With r²SCAN, we obtain for a substitutional S impurity at the O site in monoclinic hafnium oxide (charge +4, on the O site with 3 Hf at 2.04 to 2.14 Å) (remark: metastable, as the same atoms form a lower defect) a Bader charge on a single O atom at 2.7 Å from the defect centre of -1.30 e, a Bader charge on a single Hf atom at 2.7 Å from the defect centre of 2.60 e, an average Bader charge of 2 O atoms 2.8 Å from the defect center of -1.35 e, a Bader charge on a single O atom at 2.9 Å from the defect centre of -1.31 e, a Bader charge on a single O atom at 3.1 Å from the defect centre of -1.33 e and a Bader charge on a single Hf atom at 3.1 Å from the defect centre of 2.62 e.
Calculations on an O atom (bonded to H and O, and to Zr of the surface; donating an H bond to O) of intact adsorbed H2O2 on hydroxylated m-ZrO2(-111) slab with 4.5 bridge-bonded OH per nm² of surface (coverage 0.75 per nm²) with r2SCAN on r2SCAN+rVV10 geometries (remark: at best metastable, as a reacted form is lower; a bond of the surface opens; less sure, as electrons probably drifted into a level that the hole pulls down) yield a net Bader charge of the core-ionized oxygen atom, core-hole charge included of -0.43 e and a gain in QTAIM electron population of the adsorbate due to the core hole (exaggerates the charge transfer) of 0.30.
Calculations on a substitutional Al impurity at the Y site next to a substitutional Hf impurity at the Y site in cubic yttrium oxide (charge +1, on the Y site with 6 O at 2.25 to 2.33 Å and the Y site with 6 O at 2.28 Å, atom: O with 1 Hf at 2.05 Å and 2 Y at 2.21 to 2.26 Å, 2.0 Å from the defect) with r²SCAN yield a QTAIM atomic charge of O in the ground state of -1.40 e and a change in O Bader charge relative to the perfect crystal of 0.07 e.
Calculations on a substitutional Ca impurity at the Al site next to interstitial Cu in α-alumina in R-3c (charge 0) with r²SCAN yield an average Bader charge of 2 O atoms 5.0 Å from the defect center of -1.67 e.